Calculated properties

compound & space group & system & theory & remark & result \\
\hline
Ru$_{3}$Al intermetallic & #71 & (010) surface, 4.3 Å thick film & optB88-vdW & doubtful: it includes the strain energy of another functional's geometry & E$_{surf}$ 1.97 J/m² \\
MnNi$_{2}$Ge$_{2}$ (manganese nickel germanide) & #63 & (001) surface, 14.4 Å thick film & GGA-PBE & doubtful & DOS near E$_{F}$ (about ±0.2 eV) 1.450 states/eV per atom \\
WMoTe$_{4}$ (tungsten molybdenum telluride) & #11 & - & PBE+D3(BJ) & - & computed VBM–CBM gap 0.00 eV \\
Mg$_{4}$CdO$_{5}$ (magnesium cadmium oxide) & #71 & - & GGA-PBE & - & bulk elastic modulus 145 GPa \\